Q: What does PBEsol give for an isolated W adatom on Cl-terminated Si(100)-(2×1) (one Cl per dimer atom) (remark: the same calculation in r2SCAN+rVV10 missed its lab check on metal adatoms; the adatom is metastable, as it's lower once it enters or rearranges the surface; it lies within the top layers, so is no ordinary adatom)?
A: The adsorption energy from the free atom (negative if bound) is -5.030 eV.

Q: What does PBE0-D3(BJ) give for gaseous TiHI3?
A: The Ti-H distance (centre to ligand) is 1.658 Å, the Ti-I distance (centre to ligand) is 2.525 Å, the intrinsic atomic orbital charge on the central Ti is 0.93 e and the Bader charge on the central Ti is 1.74 e.

Task: estimate the rev-vdW-DF2 result for the band of the wag of SiH2 bonded to two O (mixed with the Si-O stretch of OH bonded to Si; one mode per cell) at the reacting site after the step O-SiH3* + H2O → O-SiH2(OH)* + H2 (earlier: SiH3(NiPr2) binds at O-H and loses NiPr2 as HNiPr2) on (101) surface of α-cristobalite SiO2 with 4.9 Q³ silanols/nm² (1.6 nm² cell) (remark: not checked against measurements; the product may have lower forms).
Answer: infrared intensity (per cell, field normal to the surface) 16 km/mol

Task: estimate the r2SCAN ΔSCF result for a Cd dopant on a Sn site in rutile SnO2 (P42/mnm, tetragonal) (charge -2, atom: Sn with 6 O at 1.99 to 2.09 Å, 3.2 Å from the defect) (remark: such values missed their lab check, which had only other elements).
Answer: core-level Sn 3d binding-energy shift (relative to the perfect crystal) -1.03 eV, initial-state part of the Sn 3d shift (relative to the perfect crystal) -1.04 eV and final-state (screening) part of the Sn 3d shift (relative to the perfect crystal) 0.01 eV

Q: What does PBE0-D3(BJ)//ωB97X-D3(BJ) give for gaseous NbS⁺ (triplet, cation of: niobium monosulfide) (remark: the singlet is spin-contaminated, so the true gap is probably about twice this)?
A: The electronic energy of the singlet relative to the triplet is 0.33 eV.

Task: estimate the ωB97M-V//ωB97X-D3(BJ) result for the gas-phase dissociation SO2Cl⁺ → SOCl⁺ + O (remark: not checked against measurements).
Answer: dissociation energy at 0 K 3.16 eV

Task: estimate the r2SCAN result for a dangling bond of Si3≡C• type near the SiO2/4H-SiC(1-100) interface (1.4 Å into the 4H-SiC from interface 2) (remark: one site in one model; shallow levels aren't counted).
Answer: stable charge with the Fermi level at the VBM of 4H-SiC 0.00 e and stable charge with the Fermi level at the CBM of 4H-SiC -1 e

Task: estimate the B3LYP-D4/C-PCM result for the wet-etch reaction in which aqueous OH⁻ breaks the Ge-Ge bond of germanium modeled as a Ge(GeH3)(OH)2-GeH3 cluster (3 further explicit waters, etchant at 1 mol/L, associative path) (remark: this method missed its lab check; ωB97M-V's barriers for Ge and SiGe are far above those from measured etch rates).
Answer: Gibbs energy rise at 25 °C (between the two points that set ωB97M-V's barrier) 81.3 kJ/mol

Q: What does transition-state theory on r2SCAN+rVV10 give for an isolated W adatom on the bare AlN(10-10) surface (remark: this method missed its lab check on barriers; assumes that the spin changes freely along the path)?
A: The rate per path of hopping in the easiest direction (25 °C) is 1.1e+06 s⁻¹, the rate per path of hopping in the easiest direction (100 °C) is 2.3e+07 s⁻¹, the rate per path of hopping in the easiest direction (250 °C) is 6.9e+08 s⁻¹ and the rate per path of hopping in the easiest direction (400 °C) is 4.6e+09 s⁻¹.

Task: estimate the ωB97M-V//ωB97X-D3(BJ) result for gaseous OsOF (name: fluorooxoosmium) (remark: spin-contaminated).
Answer: Os 6s share of the orbital emptied by vertical ionization 50 %, Os 5d share of the orbital emptied by vertical ionization 41 %, O 2p share of the orbital emptied by vertical ionization 7 % and root-mean-square radius of the orbital emptied by vertical ionization 1.4 Å

Q: What does rev-vdW-DF2//r2SCAN+rVV10 give for the reaction O(g) → O(surface) on aluminum (100) surface, bare before adsorption, with 6.3 × 10¹⁴ O atoms/cm² adsorbed (1.27 nm² cell) (remark: r2SCAN+rVV10 missed its lab check; a rebuilt layer, which a real surface needn't reach)?
A: The mean reaction energy (from zero up to this coverage) is -7.80 eV.

Q: What does r2SCAN+rVV10 give for NMe3 adsorbed on TiN(111), with a full layer of NH in the places of the next N (coverage 1.08 per nm², intact) (remark: an idealized termination)?
A: The net Bader charge on the adsorbate is 0.03 e and the work function change on adsorption is -0.32 eV.